Crystal & Symmetry & Theory & Result \\
\hline
SrAlGaPo$_{4}$ & I222 & TM & energy of formation -0.55 eV/atom \\
CaRu$_{3}$B$_{2}$ & P6/mmm & PBEsol & bulk modulus 218 GPa \\